Zr6Ta3Mo2C9 (I4mm), no spin by r²SCAN → theoretical density 9.02 g/cm^3, E_coh per atom 7.68 eV atom⁻¹, D(EF) 0.20 per eV per atom
tetragonal AcOI (P4/nmm, No. 129) by PBE → V/N 31.8 Å3/atom
Eu2AuAs (R-3m) by PBE → largest atomic magnetic moment 6.70 Bohr magnetons, magnetisation μ0M 1.36 T, absolute spin polarisation at the Fermi level 91 %, ferromagnetic stabilization energy relative to the lowest competing magnetic order 16 meV per magnetic atom
orthorhombic FeAsSe (Pmn2₁, No. 31) by PBEsol → largest atomic magnetic moment 0.76 Bohr magnetons, magnetisation μ0M 0.00 T, absolute spin polarisation at the Fermi level 0.0 %, ferromagnetic stabilization energy relative to the lowest competing magnetic order -9 meV per magnetic atom
cubic BN, compare: structure by RPBE against the same structure → RPBE energy relative to the lower-energy structure reported for its trial 148 meV/atom
triclinic Na₅BiO₄ (P1̄, No. 2) by r²SCAN → E_form -1.40 eV atom⁻¹
triclinic HgPt₂I₆ (P1̄, No. 2) by r2SCAN+rVV10 → theoretical density 7.07 g/cm^3, ΔE vs. competing phases 37 meV/atom, E_coh per atom 2.60 eV atom⁻¹
cubic ScRuRhAl (F4̄3m, No. 216) by PBE → magnetic moment per atom 0.00 μ_B/atom
monoclinic Na₂Gd₂HgO₅ (P2₁/m, No. 11) by r²SCAN → theoretical density 7.08 g/cm^3, ΔE vs. competing phases 19 meV/atom, E_coh per atom 4.93 eV atom⁻¹
tetragonal Ti₄H₅ (I4₁/amd, No. 141) by r²SCAN → theoretical density 4.03 g/cm^3, E_coh per atom 3.83 eV atom⁻¹, D(EF) 0.55 per eV per atom
cubic CoAl₂ (Fm3̄m, No. 225) by r²SCAN → theoretical density 4.24 g/cm^3, E_coh per atom 4.16 eV atom⁻¹, D(EF) 0.63 per eV per atom
GdMgOsB6 (P2/m) by r²SCAN → V/N 10.2 Å3/atom
monoclinic Li₂HfO₃ (C2/c, No. 15) by PBE → theoretical density 6.49 g/cm^3, ΔE vs. competing phases -19 meV/atom, E_coh per atom 5.93 eV atom⁻¹; vs experiment: Li2HfO3 (Cc): density = 6.54 g/cm³ (directly measured, not X-ray density)
monoclinic Zr₃I₅Cl (C2/m, No. 12) by HSE06 → calculated band gap 0.76 eV
orthorhombic KTiF₃ (Pnma, No. 62) by a study of an altermagnet's splitting in HSE06 (with r2SCAN+U's k-mesh correction) (remark: from a coarse k-mesh) → HSE06-calculated average altermagnetic (AM) splitting of opposite-spin bands 0.001 eV
cubic Cs₂MgHgF₆ (Fm3̄m, No. 225) by a fit to the RPA's screening (on r2SCAN's bands) → range-separation parameter μ 1.40 Å⁻¹
orthorhombic Cs₂RbAuGe₄ (Pmn2₁, No. 31) by r2SCAN+rVV10 → magnetic moment per atom 0.00 μ_B/atom
tetragonal Sr₂Fe₂OSe₂F₂ (I4/mmm, No. 139) by r²SCAN → shear elastic modulus 40 GPa, elastic modulus (E) 101 GPa
hexagonal SrSn₂P₂ (P6₃/mmc, No. 194) by HSE06 → calculated band gap 1.04 eV
orthorhombic VF₄ (Cmce, No. 64) by r2SCAN+U+rVV10 → E_form -2.98 eV atom⁻¹; vs experiment: VF4 (P21/c): formation enthalpy = -2.786 eV/atom (298 K)
weberite-type La₃TaO₇ by r2SCANh → calculated smallest direct band-gap energy Eg,dir 4.98 eV, theoretical density 7.17 g/cm^3, ΔE vs. competing phases -53 meV/atom; vs experiment: band gap = 4.6 eV (orthorhombic weberite)
tetragonal GaTaO₄ (I4₁md, No. 109) by r2SCAN+rVV10 → magnetic moment per atom 0.00 μ_B/atom
double perovskite Cs2AgAsCl6 (Fm-3m) by r2SCAN+rVV10 → magnetic moment per atom 0.00 μ_B/atom
orthorhombic AgTaO₃ by HSE06 → E_form -2.09 eV atom⁻¹
orthorhombic Cs₂SnSb₂ (Ibam, No. 72) by r2SCAN+rVV10 → V/N 46.5 Å3/atom
cubic Eu₂IrIn (Fm3̄m, No. 225) by r²SCAN → theoretical density 10.24 g/cm^3, ΔE vs. competing phases 227 meV/atom, E_coh per atom 3.80 eV atom⁻¹, D(EF) 1.10 per eV per atom
monoclinic PtBr₂ (C2/m, No. 12) by r2SCAN+D4 → magnetic moment per atom 0.00 μ_B/atom
AcAs (Fm-3m) by HSEsol → V/N 32.4 Å3/atom
tetragonal AgBiOS (P4/nmm, No. 129) by HSE06+D3 → calculated smallest direct band-gap energy Eg,dir 1.84 eV, theoretical density 8.98 g/cm^3, ΔE vs. competing phases 12 meV/atom
arsenopyrite-type RuSbTe by HSE06 → calculated band gap 1.09 eV; vs experiment: band gap = 0.5 eV
monoclinic LiNiO₂ (Cc, No. 9) by r²SCAN → theoretical density 4.82 g/cm^3, ΔE vs. competing phases 36 meV/atom, E_coh per atom 4.50 eV atom⁻¹; vs experiment: LiNiO2 (layered, R-3m): density = 4.7 g/cm³
monoclinic Cs₂CaSnBr₆ (P2₁/c, No. 14) by r²SCAN → r2SCAN high-frequency relative permittivity 3.45